Formula & Symmetry & Method & Remark & Mixing energy relative to CuHg2BS4 and CuZn2BS4 in the I-4 structure [meV/atom] \\
\hline
CuZnHgBS4 & I-4, #82 & SevenNet-l3i5 (machine-learned potential) & doubtful: the cell and its end members may not have kept one structure & -3.596 \\